tetragonal RhZr$_{3}$ (I-42m), (101) facet
functional: DFT-r2SCAN
E$_{surf}$: 1.7 J m⁻²

inverse Heusler CoFe$_{2}$Si, (210) facet
functional: DFT-r2SCAN
E$_{surf}$: 2.5 J m⁻²

monoclinic ZnAgSr$_{3}$ (P2$_{1}$/m), (001) facet
functional: DFT-PBEsol
E$_{surf}$: 0.5 J m⁻²

Ruddlesden-Popper Ti$_{3}$Ca$_{4}$O$_{10}$, (010) facet
functional: r2SCAN+rVV10
E$_{surf}$: 1.3 J m⁻²

tetragonal Cu$_{2}$CaSi$_{2}$ (I4/mmm), (102) facet
functional: DFT-r2SCAN
E$_{surf}$: 1.3 J m⁻²

monoclinic NbBiBa$_{2}$O$_{6}$ (C2/m), (112) facet
functional: r2SCAN+rVV10
E$_{surf}$: 0.8 J m⁻²

orthorhombic BiMg$_{2}$O$_{6}$P (Cmcm), (130) facet
functional: DFT-r2SCAN
E$_{surf}$: 0.9 J m⁻²

Ba2Sb (I4/mmm), (101) surface
functional: r2SCAN+rVV10
E$_{surf}$: 0.5 J m⁻²